Calculated properties

Ti6CoS2 (P31m); HSE06 hybrid DFT; near-Fermi-level density of states (DOS, window half-width ≈ 0.4 eV) 0.457 states/eV per atom
Sc2Co2Si (P-1), neutral Co vacancy, 30-atom cell; GGA-PBEsol; near-Fermi-level density of states (DOS, window half-width ≈ 0.4 eV) 0.841 states/eV per atom
PuPt2 (Fd-3m), Al incorporated on the Pt sublattice, 1/16 substitution; GGA-PBEsol; near-Fermi-level density of states (DOS, window half-width ≈ 0.4 eV) 2.110 states/eV per atom; near-E_F spin polarization 82.74 %; M_tot per cell 42.62 μB; largest on-site spin moment 5.059 μB
Fe4PtNi3 (P4/mmm), Zn incorporated on the Ni sublattice (site 1 of 3), 1/12 substitution; r2SCAN+rVV10; near-Fermi-level density of states (DOS, window half-width ≈ 0.4 eV) 0.614 states/eV per atom; near-E_F spin polarization -54.50 %; M_tot per cell 55.44 μB; largest on-site spin moment 3.020 μB
Ba2GaAl4Si3 (P-4m2), neutral Ba vacancy, 30-atom supercell; vdW-DF3-opt2; near-Fermi-level density of states (DOS, window half-width ≈ 0.4 eV) 0.303 states/eV per atom
SrPd4In6 (I-42m); mBEEF; near-Fermi-level density of states (DOS, window half-width ≈ 0.4 eV) 0.425 states/eV per atom
BaIr2BP (I4mm), Al incorporated on the B sublattice, 1/5 substitution; HSE06 hybrid DFT; near-Fermi-level density of states (DOS, window half-width ≈ 0.4 eV) 0.203 states/eV per atom
Ru2PtGa3 (P4/mmm); HSE12s; near-Fermi-level density of states (DOS, window half-width ≈ 0.4 eV) 0.248 states/eV per atom
NbMo7 (R-3m); r2SCAN+SOC; near-Fermi-level density of states (DOS, window half-width ≈ 0.4 eV) 0.510 states/eV per atom
Ta2Mo4C5 (P1); HSE06 hybrid DFT; near-Fermi-level density of states (DOS, window half-width ≈ 0.4 eV) 0.342 states/eV per atom
A15 V3Au, Mg incorporated on the Au sublattice, 1/8 substitution; HSE06 hybrid DFT; near-Fermi-level density of states (DOS, window half-width ≈ 0.4 eV) 0.746 states/eV per atom
Mg2Pd9Au (P4/mmm), neutral Mg-on-Pd antisite (site 1 of 4), 24-atom supercell; rev-vdW-DF2; near-Fermi-level density of states (DOS, window half-width ≈ 0.4 eV) 0.781 states/eV per atom